Calculated properties

- Bi4SnS7 [P-3m1]: r²SCAN+rVV10 ΔE_f -0.42 eV atom⁻¹
- NaLi2AsO4 [Pmn21]: r2SCAN ΔE_f -2.02 eV atom⁻¹
- TeO3 [Pnma]: r2SCAN ΔE_f -0.92 eV atom⁻¹ [lab value: TeO3 (R-3c): formation enthalpy -348 kJ/mol, or -0.902 eV/atom (298 K)]
- MgBr2 [P-3m1]: r²SCAN+rVV10 ΔE_f -1.71 eV atom⁻¹ [lab value: formation enthalpy -524.26 kJ/mol (single crystal, 298 K, solution calorimetry)]
- MnPO4 [Pnma]: r²SCAN+U ΔE_f -2.32 eV atom⁻¹
- Pt(SO4)2 [C2/m]: r²SCAN+rVV10 ΔE_f -1.07 eV atom⁻¹
- Sn(BF4)2 [C2/m]: r²SCAN+rVV10 ΔE_f -2.91 eV atom⁻¹
- NaFeO2 [P41212]: r²SCAN+U ΔE_f -1.79 eV atom⁻¹ [lab value: Na2Fe2O4 (phase not stated): formation enthalpy -1330.5 kJ/mol, or -1.7237 eV/atom (298 K)]
- ordered Mg0.5Zn0.5Se [P3m1]: r²SCAN+rVV10 ΔE_f -1.12 eV atom⁻¹
- sulphohalite (Na6(SO4)2ClF): r2SCAN ΔE_f -2.10 eV atom⁻¹
- NaYTiO4 [Pbcm]: r2SCAN ΔE_f -3.26 eV atom⁻¹
- CaTa4O11 [P6322]: r2SCAN ΔE_f -3.22 eV atom⁻¹